Computed values

Q: What does r2SCAN+rVV10 with HSE06 band edges give for the SrHfO<sub>3</sub>(101)/FeP<sub>2</sub>(101) heterojunction, fit 2?
A: The valence band offset of SrHfO<sub>3</sub> with respect to FeP<sub>2</sub> is -2.51 eV and the conduction band offset of SrHfO<sub>3</sub> with respect to FeP<sub>2</sub> is 1.62 eV.

Q: What does r2SCAN+rVV10 with HSE06 band edges give for the YNiSb(110)/Cu<sub>2</sub>GeSe<sub>3</sub>(010) heterojunction?
A: The valence band offset of YNiSb with respect to Cu<sub>2</sub>GeSe<sub>3</sub> is 0.298 eV and the conduction band offset of YNiSb with respect to Cu<sub>2</sub>GeSe<sub>3</sub> is 0.215 eV.

Q: What does r2SCAN+rVV10 with HSE06 band edges give for the ZrS<sub>3</sub>(001)/Zn<sub>2</sub>PN<sub>3</sub>(100) heterojunction?
A: The valence band offset of ZrS<sub>3</sub> with respect to Zn<sub>2</sub>PN<sub>3</sub> is -1.00 eV and the conduction band offset of ZrS<sub>3</sub> with respect to Zn<sub>2</sub>PN<sub>3</sub> is -3.25 eV.

Task: estimate the r2SCAN+rVV10 with HSE06 band edges result for the MoSe<sub>2</sub>(0001)/MgTe(10-10) heterojunction.
Answer: valence band offset of MoSe<sub>2</sub> with respect to MgTe 0.343 eV and conduction band offset of MoSe<sub>2</sub> with respect to MgTe -1.37 eV

Task: estimate the r2SCAN+rVV10 with HSE06 band edges result for the NaBr(100)/AlSb(100) heterojunction, fit 2.
Answer: valence band offset of NaBr with respect to AlSb -2.63 eV and conduction band offset of NaBr with respect to AlSb 1.15 eV

Q: What does r2SCAN+rVV10 with HSE06 band edges give for the InP(110)/cubic CuI(110) heterojunction?
A: The valence band offset of InP with respect to CuI is -0.173 eV and the conduction band offset of InP with respect to CuI is -1.35 eV.

Q: What does r2SCAN+rVV10 with HSE06 band edges give for Fm-3m CsF(100) on I4/mmm Ba2SnO4(001)?
A: The valence band offset of CsF with respect to Ba<sub>2</sub>SnO<sub>4</sub> is -2.79 eV and the conduction band offset of CsF with respect to Ba<sub>2</sub>SnO<sub>4</sub> is 0.132 eV.

Task: estimate the r2SCAN+rVV10 with HSE06 band edges result for the CaWO<sub>4</sub>(001)/Cs<sub>2</sub>SnCl<sub>6</sub>(100) heterojunction.
Answer: valence band offset of CaWO<sub>4</sub> with respect to Cs<sub>2</sub>SnCl<sub>6</sub> -1.25 eV and conduction band offset of CaWO<sub>4</sub> with respect to Cs<sub>2</sub>SnCl<sub>6</sub> 0.415 eV

Q: What does r2SCAN+rVV10 with HSE06 band edges give for the Li<sub>2</sub>Te(111)/BaMg<sub>2</sub>As<sub>2</sub>(0001) heterojunction?
A: The valence band offset of Li<sub>2</sub>Te with respect to BaMg<sub>2</sub>As<sub>2</sub> is -0.978 eV and the conduction band offset of Li<sub>2</sub>Te with respect to BaMg<sub>2</sub>As<sub>2</sub> is 0.369 eV.

Task: estimate the r2SCAN+rVV10 with HSE06 band edges result for the LaOCl(001)/BaSnO<sub>3</sub>(100) heterojunction.
Answer: valence band offset of LaOCl with respect to BaSnO<sub>3</sub> -1.93 eV and conduction band offset of LaOCl with respect to BaSnO<sub>3</sub> 1.09 eV

Q: What does r2SCAN+rVV10 with HSE06 band edges give for fluorite CaF2(111)/cubic Rb2PtCl6(111)?
A: The valence band offset of CaF<sub>2</sub> with respect to Rb<sub>2</sub>PtCl<sub>6</sub> is -1.59 eV and the conduction band offset of CaF<sub>2</sub> with respect to Rb<sub>2</sub>PtCl<sub>6</sub> is 4.89 eV.

Q: What does r2SCAN+rVV10 with HSE06 band edges give for I4/mmm SrO2(001) on I4/mmm BaO2(001)?
A: The valence band offset of SrO<sub>2</sub> with respect to BaO<sub>2</sub> is -0.292 eV and the conduction band offset of SrO<sub>2</sub> with respect to BaO<sub>2</sub> is 0.556 eV.

Task: estimate the r2SCAN+rVV10 with HSE06 band edges result for the Nb<sub>2</sub>O<sub>5</sub>(111)/YOF(0001) heterojunction.
Answer: valence band offset of Nb<sub>2</sub>O<sub>5</sub> with respect to YOF -0.500 eV and conduction band offset of Nb<sub>2</sub>O<sub>5</sub> with respect to YOF -3.05 eV

Task: estimate the r2SCAN+rVV10 with HSE06 band edges result for the SrF<sub>2</sub>(110)/LiRhO<sub>2</sub>(10-14) heterojunction.
Answer: valence band offset of SrF<sub>2</sub> with respect to LiRhO<sub>2</sub> -4.37 eV and conduction band offset of SrF<sub>2</sub> with respect to LiRhO<sub>2</sub> 1.32 eV

Task: estimate the r2SCAN+rVV10 with HSE06 band edges result for Fm-3m BaS(100) on P212121 BaGeO3(001).
Answer: valence band offset of BaS with respect to BaGeO<sub>3</sub> 2.34 eV and conduction band offset of BaS with respect to BaGeO<sub>3</sub> -0.0995 eV

Q: What does r2SCAN+rVV10 with HSE06 band edges give for the MgGeAs<sub>2</sub>(100)/ThOSe(001) heterojunction?
A: The valence band offset of MgGeAs<sub>2</sub> with respect to ThOSe is 1.16 eV and the conduction band offset of MgGeAs<sub>2</sub> with respect to ThOSe is 1.37 eV.

Q: What does r2SCAN+rVV10 with HSE06 band edges give for P63/mmc MoS2(0001) on Pbam Ca2SnO4(010)?
A: The valence band offset of MoS<sub>2</sub> with respect to Ca<sub>2</sub>SnO<sub>4</sub> is 0.919 eV and the conduction band offset of MoS<sub>2</sub> with respect to Ca<sub>2</sub>SnO<sub>4</sub> is -2.11 eV.

Q: What does r2SCAN+rVV10 with HSE06 band edges give for P63mc GaN(11-20) on R-3m CdCN2(01-12)?
A: The valence band offset of GaN with respect to CdCN<sub>2</sub> is -0.248 eV and the conduction band offset of GaN with respect to CdCN<sub>2</sub> is -0.646 eV.

Task: estimate the r2SCAN+rVV10 with HSE06 band edges result for the Li<sub>2</sub>S(110)/CaGeN<sub>2</sub>(001) heterojunction, fit 2.
Answer: valence band offset of Li<sub>2</sub>S with respect to CaGeN<sub>2</sub> -0.355 eV and conduction band offset of Li<sub>2</sub>S with respect to CaGeN<sub>2</sub> -0.0394 eV

Q: What does r2SCAN+rVV10 with HSE06 band edges give for Fd-3m Y2Ti2O7(110) on Fd-3m Lu2Sn2O7(110)?
A: The valence band offset of Y<sub>2</sub>Ti<sub>2</sub>O<sub>7</sub> with respect to Lu<sub>2</sub>Sn<sub>2</sub>O<sub>7</sub> is -0.175 eV and the conduction band offset of Y<sub>2</sub>Ti<sub>2</sub>O<sub>7</sub> with respect to Lu<sub>2</sub>Sn<sub>2</sub>O<sub>7</sub> is -0.125 eV.

Q: What does r2SCAN+rVV10 with HSE06 band edges give for the KCl(100)/OsAl<sub>2</sub>(001) heterojunction, fit 2?
A: The valence band offset of KCl with respect to OsAl<sub>2</sub> is -4.65 eV and the conduction band offset of KCl with respect to OsAl<sub>2</sub> is 0.913 eV.

Task: estimate the r2SCAN+rVV10 with HSE06 band edges result for the NaBr(100)/Sr<sub>2</sub>PdO<sub>3</sub>(001) heterojunction.
Answer: valence band offset of NaBr with respect to Sr<sub>2</sub>PdO<sub>3</sub> -1.75 eV and conduction band offset of NaBr with respect to Sr<sub>2</sub>PdO<sub>3</sub> 1.55 eV

Q: What does r2SCAN+rVV10 with HSE06 band edges give for a rhombohedral RbLaS2 (10-14)/cubic SrTiO3 (100) heterostructure?
A: The valence band offset of RbLaS<sub>2</sub> with respect to SrTiO<sub>3</sub> is 1.44 eV and the conduction band offset of RbLaS<sub>2</sub> with respect to SrTiO<sub>3</sub> is 1.53 eV.

Q: What does r2SCAN+rVV10 with HSE06 band edges give for the ZnF<sub>2</sub>(100)/cubic La<sub>2</sub>O<sub>3</sub>(110) heterojunction?
A: The valence band offset of ZnF<sub>2</sub> with respect to La<sub>2</sub>O<sub>3</sub> is -2.91 eV and the conduction band offset of ZnF<sub>2</sub> with respect to La<sub>2</sub>O<sub>3</sub> is -1.67 eV.